With PBE0-D3(BJ)/SMD//B3LYP-D4, we obtain for the transformation of Zr(OH)₃(OZr(OH)₃) into Zr(OH)₃(OC(O)(CH₃)) by aqueous CH₃COOH with release of Zr(OH)₄ (undissociated molecules at 1 mol/L in pure water, no explicit solvent) (remark: checked against only a few measurements) a Gibbs energy of reaction at 25 °C of 10.5 kJ/mol.